Computed values

formula & space group & experiment & theory & result \\
\hline
KBaBe$_4$As$_4$ (potassium barium beryllium arsenide) & P4/mmm & - & DFT-PBE & theoretical density 4.27 g/cm3; formation energy with respect to competing phases -35 meV/atom; E$_{coh}$ per atom 3.42 eV/atom; N(E$_F$) 0.22 per eV per atom \\
Mg3NiMn2O6 & P-3m1 & - & r2SCAN+U & theoretical density 4.76 g/cm3; formation energy with respect to competing phases 18 meV/atom \\
sodium hexafluoroiridate(IV) (Na$_2$IrF$_6$) & P$\bar{3}$1m & - & DFT-r2SCAN & theoretical density 4.92 g/cm3; formation energy with respect to competing phases 19 meV/atom; E$_{coh}$ per atom 3.95 eV/atom \\
KAg2VS4 & Ama2 & - & r2SCAN+rVV10 & theoretical density 3.64 g/cm3; formation energy with respect to competing phases 28 meV/atom; E$_{coh}$ per atom 3.82 eV/atom \\
La$_2$MnTcO$_6$ (lanthanum manganese technetium oxide) & P2$_1$/c & - & r2SCAN+U & theoretical density 6.72 g/cm3; formation energy with respect to competing phases -43 meV/atom \\
Li$_2$Ga$_2$O(BO$_3$)$_2$ & Ama2 & - & DFT-r2SCAN & theoretical density 3.08 g/cm3; formation energy with respect to competing phases 40 meV/atom; E$_{coh}$ per atom 5.51 eV/atom \\
CrMnGaC (chromium manganese gallium carbide) & R3m & - & DFT-PBE & theoretical density 6.99 g/cm3; formation energy with respect to competing phases 20 meV/atom; N(E$_F$) 0.46 per eV per atom \\
Ti3B4C & P63/mmc & - & DFT-r2SCAN & theoretical density 4.62 g/cm3; formation energy with respect to competing phases 9 meV/atom; E$_{coh}$ per atom 6.88 eV/atom; N(E$_F$) 0.12 per eV per atom \\
intermetallic Fe$_2$IrPt & P4/mmm & - & DFT-PBE & theoretical density 15.21 g/cm3; E$_{coh}$ per atom 5.85 eV/atom; N(E$_F$) 0.60 per eV per atom \\
Sc$_9$Pt$_4$Ge (scandium platinum germanide) & P6$_3$/mmc & - & DFT-r2SCAN & theoretical density 7.55 g/cm3; formation energy with respect to competing phases 123 meV/atom; E$_{coh}$ per atom 5.42 eV/atom; N(E$_F$) 0.58 per eV per atom \\
V$_2$FeB$_2$H & P4/mbm & - & DFT-r2SCAN & theoretical density 6.18 g/cm3; E$_{coh}$ per atom 5.31 eV/atom; N(E$_F$) 0.373 per eV per atom \\
K$_2$MoTeF$_5$ & P$\bar{1}$ & - & r2SCAN+U & theoretical density 3.57 g/cm3; formation energy with respect to competing phases 78 meV/atom \\
NaOH & P4122 & NaOH (Cmcm): density = 2.03 g/cm³, cohesive energy = 3.4539 eV per atom (298 K) & DFT-PBE & theoretical density 1.74 g/cm3; formation energy with respect to competing phases 10 meV/atom; E$_{coh}$ per atom 3.47 eV/atom \\
anti-NiAs-type MoH & - & - & DFT-r2SCAN & theoretical density 9.24 g/cm3; formation energy with respect to competing phases 10 meV/atom; E$_{coh}$ per atom 3.97 eV/atom; N(E$_F$) 0.38 per eV per atom \\
Ce2Ti3Si4 & P21/c & - & DFT-PBE & theoretical density 5.39 g/cm3; formation energy with respect to competing phases -8 meV/atom; E$_{coh}$ per atom 5.50 eV/atom; N(E$_F$) 1.07 per eV per atom \\
Lu$_2$ReO$_5$ (lutetium rhenium oxide) & C2/m & - & DFT-r2SCAN & theoretical density 10.10 g/cm3; formation energy with respect to competing phases 11 meV/atom; E$_{coh}$ per atom 6.84 eV/atom \\
Y2Mn3O6 & C2/m & - & r2SCAN+U & theoretical density 5.07 g/cm3; formation energy with respect to competing phases 88 meV/atom \\
CsV2Se2F & P4/mmm & - & DFT-r2SCAN & theoretical density 4.94 g/cm3; formation energy with respect to competing phases 4 meV/atom; E$_{coh}$ per atom 4.32 eV/atom \\
intermetallic CoNiAl$_2$ & P4/mmm & - & DFT-r2SCAN & theoretical density 6.09 g/cm3; formation energy with respect to competing phases -7 meV/atom; E$_{coh}$ per atom 4.75 eV/atom; N(E$_F$) 0.21 per eV per atom \\
HS$_2$O$_4$F$_3$ & P$\bar{1}$ & - & r2SCAN+D4 & theoretical density 2.48 g/cm3; formation energy with respect to competing phases 119 meV/atom \\
CuVCl$_3$ (copper vanadium chloride) & P6$_3$/m & - & r2SCAN+rVV10 & theoretical density 3.64 g/cm3; formation energy with respect to competing phases 82 meV/atom; E$_{coh}$ per atom 3.87 eV/atom \\
SrCaSiO4 & P21/c & SrCaSiO4 (α'L, Pna21): density = 3.946 g/cm³ (X-ray density) & DFT-r2SCAN & theoretical density 4.02 g/cm3; formation energy with respect to competing phases 10 meV/atom; E$_{coh}$ per atom 6.15 eV/atom \\
KNaO (potassium sodium oxide) & Fddd & - & DFT-r2SCAN & theoretical density 2.43 g/cm3; E$_{coh}$ per atom 2.80 eV/atom \\
Li$_4$Co$_3$CrO$_8$ (lithium cobalt chromium oxide) & R$\bar{3}$m & - & r2SCAN+U & theoretical density 4.85 g/cm3; formation energy with respect to competing phases 33 meV/atom \\
magnesium thiogallate (MgGa$_2$S$_4$) & P$\bar{3}$m1 & - & r2SCAN+rVV10 & theoretical density 3.36 g/cm3; formation energy with respect to competing phases 8 meV/atom; E$_{coh}$ per atom 3.96 eV/atom \\
RbAlMoI$_7$ (rubidium aluminum molybdenum iodide) & C2/m & - & r2SCAN+rVV10 & theoretical density 4.61 g/cm3; formation energy with respect to competing phases 18 meV/atom; E$_{coh}$ per atom 2.89 eV/atom \\
barium titanium selenide (BaTiSe$_3$) & P6$_3$mc & - & r2SCAN+rVV10 & theoretical density 5.42 g/cm3; formation energy with respect to competing phases 2 meV/atom; E$_{coh}$ per atom 4.82 eV/atom \\
ThScSi (thorium scandium silicide) & I4/mmm & - & DFT-r2SCAN & theoretical density 7.00 g/cm3; formation energy with respect to competing phases 24 meV/atom; E$_{coh}$ per atom 5.51 eV/atom; N(E$_F$) 0.70 per eV per atom \\
CuTaS$_3$ (copper tantalum sulfide) & Cmcm & - & rev-vdW-DF2 & theoretical density 6.55 g/cm3; formation energy with respect to competing phases 127 meV/atom; N(E$_F$) 0.12 per eV per atom \\
Mn2TlAsTe & P4/nmm & - & r2SCAN+rVV10 & theoretical density 6.75 g/cm3; formation energy with respect to competing phases 27 meV/atom; E$_{coh}$ per atom 3.36 eV/atom \\
Ca2N & P-3m1 & - & r2SCAN+rVV10 & theoretical density 2.19 g/cm3; formation energy with respect to competing phases -75 meV/atom; E$_{coh}$ per atom 4.00 eV/atom; N(E$_F$) 0.25 per eV per atom \\
NiOsSi (nickel osmium silicide) & P$\bar{6}$2m & - & DFT-r2SCAN & theoretical density 12.40 g/cm3; formation energy with respect to competing phases 217 meV/atom; E$_{coh}$ per atom 5.99 eV/atom; N(E$_F$) 0.75 per eV per atom \\